Calculated properties

Formula & Space group & Method & Remark & Result \\
\hline
tetragonal YSi$_2$(001)/TiCoSb(110) & - & r2SCAN+rVV10 & this method failed a lab check: work of separation & work of separation 2.69 J/m² \\
cubic BIn$_2$Sc$_6$ & Fm$\bar{3}$m & r2SCAN & - & bulk modulus 70 GPa \\
P-31m Ta2N(10-10) on Cmc21 Si2N2O(110) & - & r2SCAN+rVV10 with HSE06 band edges & this method failed a lab check: a barrier's change between two metals on one substrate & electron barrier 3.49 eV; hole barrier 3.16 eV \\
orthorhombic BBa$_2$FN$_2$ & Pnma & HSE06 & - & theoretical band gap 3.7 eV \\
SnSe$_2$(0001)/Ta$_3$N$_5$(001) & - & r2SCAN+rVV10 & - & work of separation 0.580 J/m²; shortest distance across 2.83 Å; interface dipole 0.470 eV \\
P-3m1 MgBe2N2(10-11) on F-43m ZnSe(100) & - & r2SCAN+rVV10 with HSE06 band edges & - & valence offset (film less substrate) -0.0317 eV; conduction offset (film less substrate) 3.05 eV \\
InN(11$\bar{2}$0)/Ga$_2$AsP(100) [zincblende (110)] interface & - & r2SCAN+rVV10 with HSE06 band edges & - & valence offset (film less substrate) -0.873 eV; conduction offset (film less substrate) -1.95 eV \\
ThIr$_5$(0001)/MgPSe$_3$(0001) & - & r2SCAN+rVV10 & this method failed a lab check: work of separation & work of separation 2.00 J/m² \\
R-3m NaInS2(10-14) on R-3m KLuS2(10-11) & - & r2SCAN+rVV10 with HSE06 band edges & - & valence offset (film less substrate) -0.430 eV; conduction offset (film less substrate) -0.909 eV \\
RbScSiO4 & I-4 & evGW0 & - & theoretical band gap 7.5 eV \\
In$_{0.5}$Al$_{0.1875}$Ga$_{0.3125}$As/Al$_{0.25}$In$_{0.75}$P, coherently strained to (001)-oriented InP & - & HSE06 with spin–orbit coupling & - & electron barrier from the first layer into the second 0.440 eV; hole barrier from the first layer into the second 0.388 eV; theoretical first layer's gap 0.931 eV; theoretical second layer's gap 1.76 eV \\
Ti(0001)/Li$_3$N(10$\bar{1}$0) & - & r2SCAN+rVV10 & - & shortest distance across 1.94 Å; interface dipole 3.26 eV \\
YPd$_3$(100)/tetragonal BaTiO$_3$(100) & - & r2SCAN+rVV10 & - & shortest distance across 2.57 Å; interface dipole -0.487 eV \\
t-ZrO$_2$(101)/SrSiO$_3$(10$\bar{1}$) interface, coincidence cell 3 & - & r2SCAN+rVV10 with HSE06 band edges & - & valence offset (film less substrate) 0.0394 eV; conduction offset (film less substrate) -0.726 eV \\
bilayer Nb$_4$Co$_2$PdSe$_{12}$ & - & r2SCAN+rVV10 & this method failed a lab check: work of separation & work of separation 0.351 J/m² \\
MgCl$_2$(0001)/ThS$_2$(001) & - & r2SCAN+rVV10 & - & work of separation 0.214 J/m²; shortest distance across 3.22 Å; interface dipole -0.399 eV \\